{"formula": "Si–N scission reaction between F⁻ and a water-solvated silicon nitride cluster (Si(NH2)2(OH)-NH2)", "case": "associative pathway, 3 additional explicit waters, etchant concentration 1 mol/L", "xc": "ωB97M-V/SMD//B3LYP-D4", "remark": "this method missed its lab check", "electronic energy of the third intermediate relative to the separated reactants (adduct) [kJ/mol]": -43.5}
{"formula": "B2H6 adsorbed on aminated monoclinic HfO2(001), with 3.8 bridging NH2 and 3.8 bridging OH per nm²", "case": "coverage 0.95 per nm², intact", "xc": "r2SCAN+rVV10", "remark": "not checked against measurements; the surface is metastable, as it has a lower form", "adsorption energy (negative if bound) [eV]": -0.41}
{"formula": "α-GaN", "case": "defect pair of Li on the Ga site and As on the N site, +1 charge state, S = 1/2, symmetry close to C1", "xc": "HSE06", "remark": "a lower, rearranged state exists", "net spin on all the As atoms [electrons]": 0.41, "net spin on all the Ga atoms [electrons]": 0.14, "net spin on all the Li atoms [electrons]": 0.01, "net spin on all the N atoms [electrons]": 0.45}
{"formula": "otherwise H-terminated diamond(001)-(2×1) surface", "case": "reaction H(g) + SiH3* → SiH2* + H2(g) (abstraction by a radical) at a surface C atom, neighbouring C site occupied by H, cell area 1.01 nm²", "xc": "RPBE//r2SCAN+rVV10", "remark": "r2SCAN+rVV10 missed its lab check on barriers; no saddle was found", "overall barrier (largest rise from any state to a later one, desorption included) [eV]": 0.06}
{"formula": "gas-phase reactant complex (RC) in which HN(CH3)2 meets Cu(acac)2 ahead of protolytic exchange to Cu(N(CH3)2)(acac) + Hacac", "case": "doublet; Hacac: acetylacetone (enol), acac: acetylacetonate", "xc": "r2SCAN-D4//ωB97X-D3(BJ)", "remark": "not checked against measurements", "enthalpy at 298 K relative to the separated reactants [kJ/mol]": -49.9}
{"formula": "HCOOH(ads) → COOH(ads) + H(ads) on Ru(0001) with 1.3 nm⁻² of preadsorbed hexafluoroacetylacetonate", "case": "1.59 nm² cell, hfac: hexafluoroacetylacetonate", "xc": "optB88-vdW//rev-vdW-DF2", "remark": "the same calculation in rev-vdW-DF2 missed its lab check on clean surfaces' barriers; the clean surface's cell may differ in width", "energy of the transition state less that on the clean surface, both relative to the gas [eV]": -0.14}
{"formula": "Si2N2O", "sg": "Cmc21", "case": "B on Si's site next to N on O's site, charge 0, spin 1, about C1 symmetry", "xc": "DD-PBE0 on HSE06 geometries", "net spin on all the B atoms [electrons]": -0.03, "net spin on all the N atoms [electrons]": 1.99, "net spin on all the O atoms [electrons]": 0.02, "net spin on all the Si atoms [electrons]": 0.02}
{"formula": "θ-Al2O3", "sg": "C2/m", "case": "defect pair of Si on the Al site and Mg on the Al site, charge 0, C1 symmetry, atom: the defect's Si, with 4 O as neighbours", "xc": "r2SCAN", "single-atom (Einstein) wavenumber (stiffest axis, with all other atoms held) [cm-1]": 712, "single-atom (Einstein) wavenumber (middle axis, with all other atoms held) [cm-1]": 652, "single-atom (Einstein) wavenumber (softest axis, with all other atoms held) [cm-1]": 597}
{"formula": "m-ZrO2", "case": "defect pair of Si on the Zr site and Nb on the Zr site, charge +1, atom: O with 1 Si at 1.69 Å and 3 Zr at 2.41 to 2.84 Å, 1.7 Å from the defect", "xc": "r2SCAN", "Bader charge of O (ground state) [e]": -1.52, "change in the Bader charge of O (from the perfect crystal) [e]": -0.16}
{"formula": "Br-covered Rh(111) at a coverage of 16.1 Br atoms/nm², starting from the clean surface", "case": "removal of one surface atom as RhBr2(g), periodic surface cell, 0.75 nm² in area", "xc": "r2SCAN+rVV10", "remark": "not checked against measurements; a rebuilt layer, which a real surface needn't reach; an upper bound; r2SCAN+rVV10's magnetism here may be an artefact", "removal energy (at the easiest site found, with any ligands taken from the surface) [eV]": 3.45}
{"formula": "CuAl2", "sg": "I4/mcm", "case": "randomly placed Sn atoms on Al sites, 6.2 per 100 lattice sites, or 9% of the Al sites", "xc": "PBEsol", "typical distance from Sn to the nearest Sn [Å]": 3.85, "typical distance from Sn to the nearest Cu [Å]": 2.64, "typical distance from Sn to the nearest Al [Å]": 2.77, "typical distance from Cu to the nearest Cu [Å]": 2.44, "typical distance from Cu to the nearest Al [Å]": 2.54, "typical distance from Al to the nearest Al [Å]": 2.72}
{"formula": "Mg3CdTe4", "sg": "P-43m", "case": "Sc on the Mg site, ordered alloy", "xc": "r2SCAN+rVV10 with HSE06 band edges + a polaron self-interaction correction", "remark": "spin-orbit coupling matters here, and is left out; less sure for a partly filled d or f shell; the host's gap may be too narrow; this method missed its lab check", "transition level above valence band (+1/0) [eV]": 1.94, "transition level below conduction band (+1/0) [eV]": 0.82}
{"formula": "sphalerite ZnSe", "case": "defect pair of interstitial H and Li on the Zn site, charge 0, C3v symmetry, local vibrational mode: the highest of 3, mainly a stretch of Se-H", "xc": "r2SCAN", "remark": "the cell may be too small", "share of the mode's kinetic energy (on the defect's H)": 0.99, "angle of the motion from a ⟨111⟩ direction (for the defect's H) [degrees]": 0}
{"formula": "HfC", "sg": "Fm-3m", "case": "Os diffusion by exchange with a vacancy, substitutional on the Hf site, paired with a Hf vacancy, chemical potentials limited by the elemental phases or spontaneous vacancy formation, competing compounds neglected", "xc": "r2SCAN", "remark": "this method missed its lab check; a lower path may be missing; diffusion in real samples may be far faster", "activation energy of diffusion with equilibrium vacancies (Hf-rich) [eV]": 12.24, "activation energy of diffusion with equilibrium vacancies (C-rich) [eV]": 10.79}
{"formula": "Nb4N3", "sg": "I4/mmm", "case": "Zn_{i} migration", "xc": "PBEsol on r2SCAN geometries", "remark": "not checked against measurements; a lower path may be missing", "migration barrier (within the (001) plane) [eV]": 3.85, "upper bound on the migration barrier (in all three dimensions) [eV]": 4.61, "solution energy at the highest saddle (against bulk Zn) [eV]": 7.30}
{"formula": "Al3Sc", "sg": "Pm-3m", "case": "L1_2 structure, at 2 GPa hydrostatic tension, shear on (111) along [11-2], other stresses relaxed, stress and strain measured from the hydrostatically stretched state", "xc": "r2SCAN", "strain normal to the plane (at 17.5% shear strain) [%]": 3.1, "strain normal to the plane (at 21% shear strain) [%]": 3.9, "strain normal to the plane (at 22.8% shear strain) [%]": 4.3, "strain normal to the plane (at 24.5% shear strain) [%]": 4.6}
{"formula": "rutile TiO2", "case": "defect pair of interstitial H and Al on the Ti site, charge 0, C1 symmetry, local vibrational mode: the 2nd highest of 2, a bend or wag of H across its bond to O", "xc": "r2SCAN", "remark": "the perfect host has unstable modes in r2SCAN", "share of the mode's kinetic energy (on the defect's H)": 0.93, "share of the mode's kinetic energy (on an O 0.98 Å from the defect's H)": 0.03, "angle of the motion from the c axis (for the defect's H) [degrees]": 83}
{"formula": "Br-terminated Si(111) (one Br per surface Si atom)", "case": "etch step (*Si)3SiBr + MeOH(g) → (*Si)3Si(OCH3) + HBr(g) (MeOH replacing Br), simulation box with 1.15 nm² in-plane area", "xc": "HSE06-D3(BJ)//r2SCAN+rVV10 with a CCSD(T) cluster correction", "remark": "r2SCAN+rVV10 missed its lab check on barriers", "activation barrier (from the adsorbed state) [eV]": 2.61, "transition-state energy (relative to the separated reactants) [eV]": 2.39, "reverse barrier (from the adsorbed products) [eV]": 2.48, "overall barrier (largest rise from any state to a later one, desorption included) [eV]": 2.61}
{"formula": "InN", "sg": "P63mc", "case": "wurtzite phase, under pure shear stress on the (10-10) plane in the [-12-10] direction", "xc": "r2SCAN", "lowest phonon frequency (over a small supercell's wavevectors without the translations, negative if imaginary, at 21% shear strain) [THz]": 1.79}
{"formula": "reaction Cu(hfac)2(g) + [Al(N(CH3)2)3]2(g) + 13/2 H2(g) → CuAl(s) + Al(N(CH3)2)2(hfac)(g) + 4 CH3NCH2(g) + CH3CCH(g) + C2H4(g) + 2 H2O(g) + 6 HF(g)", "case": "hfac: hexafluoroacetylacetonate", "xc": "rev-vdW-DF2", "remark": "this method missed its lab check, putting depositions too far uphill", "electronic reaction energy [eV]": 1.79, "reaction free energy with each gas at 1 bar (200 °C) [eV]": -3.94, "reaction free energy with each gas at 1 bar (300 °C) [eV]": -5.20, "reaction free energy with each gas at 1 bar (400 °C) [eV]": -6.44}
{"formula": "rock-salt MgO", "case": "native O interstitial, overall spin moment 0 μB when the defect charge is 0, 1 μB when it is -1", "xc": "HISS", "remark": "a lower electronic state was found; one charge is never the lowest (negative U); such values missed their lab check", "relaxation energy (charge 0, from the geometry of charge -1) [eV]": 3.52, "Huang Rhys factor (charge 0, from the geometry of charge -1)": 31, "effective phonon energy (charge 0, along the 0/-1 configuration coordinate) [meV]": 119, "effective phonon energy (charge -1, along the 0/-1 configuration coordinate) [meV]": 78, "emission width at 0 K (hole capture at charge -1) [eV]": 0.99}
{"formula": "wurtzite Al0.67Sc0.33N with Zn on 2.08% of the cation sites and Hf on 2.08% of the cation sites", "case": "stress-free, one quasi-random Al30Sc16HfZnN48 cell, uniform polarization reversal through the layered hexagonal structure", "xc": "r2SCAN+rVV10", "volume per cation site (at the transition state) [Å³]": 22.23, "c/a ratio (at the transition state)": 1.291, "calculated band gap (at the transition state) [eV]": 2.11}
{"formula": "layered La-doped Pca2₁ HfO2, La on 6.25% of cation sites filling adjacent cation planes ⊥ b in turn, with compensating vacancies on 1.56% of O sites", "case": "no applied stress, Hf30La2O63 model cell, single-domain crystal, axis convention: 1 the longest axis, 3 parallel to P on the fluorite-referenced branch", "xc": "r2SCAN+rVV10", "remark": "not checked against measurements", "piezoelectric constant d33 [pm/V]": -3.0, "piezoelectric constant d31 [pm/V]": -3.7, "piezoelectric constant d32 [pm/V]": -1.6, "piezoelectric constant d15 [pm/V]": -4.4, "piezoelectric constant d24 [pm/V]": 6.1, "piezoelectric constant d33,f of a clamped film (along c) [pm/V]": -4.61}
{"formula": "ZrSi2", "sg": "Cmcm", "case": "Os on the Zr site, element-rich limits at μi = μi(pure element) or where a vacancy formation energy reaches zero, other compounds neglected", "xc": "PBEsol on r2SCAN geometries", "remark": "not checked against measurements", "solution energy (Zr-rich, Os from bulk Os) [eV]": 3.50, "solution energy (Si-rich, Os from bulk Os) [eV]": 1.22}